Calculated properties

r2SCAN on HSE06 geometries predicts that the N-H pair (Nᵢ–Hᵢ) in 4H-silicon carbide (4H polytype, charge +1, spin 1/2, about Cs symmetry, nucleus: C with 4 Si at 1.85 to 1.91 Å, 3.73 Å from the atom with the most spin, mean of 2 alike) (remark: in a test radical the isotropic part was over 25% off the all-electron value) has an A_iso(¹³C) of 18.7 MHz and a ¹³C anisotropic hyperfine parameter b (A∥ = a + 2b) of 5.21 MHz.